[PET-OMat-S+D3(BJ) (machine-learned potential)] As4Te3S3 in Cm: incompressibility = 35 GPa
[optPBE-vdW] MgO in Fm-3m, substitutional Co impurity at the Mg site, 1 of 27 replaced: net magnetic moment of the simulation cell (spin only) = 3 μ_B, maximum atom-resolved spin moment = 2.531 μ_B
[r²SCAN] ordered Fr2KI1.5Cl1.5 in P-3m1: effective mass of electrons = 0.39 m₀
[GGA-PBEsol] Al5InSb5As in Pm: effective mass of electrons = 0.08 m₀
[r²SCAN] AlGa2Rh4Y in R-3m, neutral Rh on the Ga site, supercell size: 32 atoms: average outward displacement of the defect's nearest neighbors = 0.013 Å, max. displacement of host atoms = 0.350 Å
[PBEsol+DMFT] B19 TiAu in Pmma: largest local d moment surviving at long times in the paramagnet = 0.584 μ_B, largest instantaneous d-shell magnetic moment = 1.746 μ_B
[rVV10] Pt2ZrSe5Te in Cm, 2D slab, 2 monolayers (remark: doubtful): electron affinity = 4.70 eV
[r²SCAN] ordered Cd0.5Zn0.5O in Cmc2_1, (010) face, 6.3 Å thick: surface energy σ = 1.23 J/m^2